DFT results

r2SCAN with half a core hole run on a-InGaZnO₄ at a low density of 5.53 g/cm³, O atom (neighbours Ga at 1.84 Å (which has 4 O), Ga at 1.87 Å (4 O), In at 2.18 Å (6 O)), defect-free, quenched sample 4, 1 eV broadening, energy scale calibrated to ZnO's measured peak (remark: not checked against measurements; a learned potential made the glass) finished: O K-edge XANES peak height (absolute cross section, peak 1 of 3) = 0.80 Mb, O K-edge XAS peak cross-section (peak 2 of 3) = 1.29 Mb, σ_abs at the 3rd of 3 O K-edge peaks = 0.50 Mb